Computed values

Crystal & Symmetry & Case & Method & Remark & Result \\
\hline
gamma-MgH2 & Pbcn & +2% biaxial strain in the (001) plane & DFT (PBE) & - & directional harmonic mean hole mass ⟨1/m_h*⟩⁻¹ 0.989 m_0; energy difference ΔE with respect to the unstrained lattice 2.192 meV per atom; average of the two in-plane principal stresses (tension taken as positive) 1.861 GPa \\
TiMg₂SiO₆ & R3, no. 146 & - & DFT (PBE) & doubtful & directional harmonic mean hole mass ⟨1/m_h*⟩⁻¹ 1.772 m_0 \\
AlPO4 & P21 & +3% biaxial strain in the (010) plane, other dimensions held & DFT (PBE) & - & calculated direct band gap 5.372 eV \\
TiZrPb₂O₆ & P4mm, no. 99 & uniaxially strained by -0.8% along [100] & DFT (PBEsol) & - & cell volume per atom 13.5 Å^3/atom \\